compound; space group; functional; result
ScTi3Cu2; P4mm; r2SCAN; "Ti–Cu nearest-neighbor distance 2.64 Å; Sc–Cu nearest-neighbor distance 2.85 Å"
LaFeBN; P4/nmm; r2SCAN; "principal EFG component Vzz at the B site -1.58 ×10²¹ V/m²; (Vxx − Vyy)/Vzz at the B site 0.00; magnitude of CQ(B) 1.55 MHz; maximum boron nuclear quadrupole resonance (NQR) frequency 0.775 MHz; principal EFG component Vzz at the N site -0.34 ×10²¹ V/m²; (Vxx − Vyy)/Vzz at the N site 0.00"
Co₂HfSi; Fm-3m, No. 225; r2SCAN; "optical reflectivity R at 450 nm 50 %; optical reflectivity R at 550 nm 47 %; optical reflectivity R at 633 nm 43 %; optical reflectivity R at 650 nm 42 %"
perovskite neodymium manganite; -; r²SCAN+U; "Nd 5d orbital occupancy per atom 1.2; VBM-referenced center of mass of the occupied Nd 5d partial DOS -4.22 eV; Mn 3d orbital occupancy per atom 4.9; VBM-referenced center of mass of the occupied Mn 3d partial DOS -4.24 eV; O 2p orbital occupancy per atom 5.0; VBM-referenced center of mass of the occupied O 2p partial DOS -3.73 eV"
Y₈Ga₃Se₄S; R-3m, No. 166; r2SCAN; "unscreened Drude plasma energy 2.17 eV; smallest principal value of unscreened ħω_p 2.02 eV; lowest volume plasmon energy Ep 15.73 eV; opaque-surface solar absorptance α_sol 56 %; luminous transmittance T_lum for a 10 nm thin film 46 %; width of the photon-energy range with hyperbolic dispersion 0.00 eV"
YSc4S4; C2/m; r2SCAN; "average QTAIM atomic volume of Y 14.3 Å3; average QTAIM atomic volume of Sc 15.2 Å3; average QTAIM atomic volume of S 25.6 Å3"
Hf₂Mn; Cmcm, No. 63; r2SCAN; volume 19.7 Å^3/atom
nickel monoselenide (NiSe); R-3m, No. 166; r²SCAN+rVV10; "unscreened Drude plasma energy 4.67 eV; smallest principal value of unscreened ħω_p 2.79 eV; lowest volume plasmon energy Ep 3.58 eV; spectral width of the transmission window above the plasmon 0.00 eV; localised surface plasmon Q factor (−ε1/ε2) for 633 nm light 0.81; opaque-surface solar absorptance α_sol 39 %"